At the r²SCAN level, cubic ScAgCuZn (No. 216) shows a density of 7.322 g/cm³, a mean distance to the nearest neighbour of 2.748 Å, a lattice constant a of 6.346 Å and a mean distance from the Zn site to its 8 nearest neighbours of 2.748 Å.
At the r²SCAN level, trigonal SrZrAu2Zn2 (No. 164) shows a density of 9.035 g/cm³, a mean distance to the nearest neighbour of 2.805 Å, a lattice constant a of 4.513 Å, a lattice constant c of 7.332 Å and a mean distance from the Au site to its 7 nearest neighbours of 2.787 Å.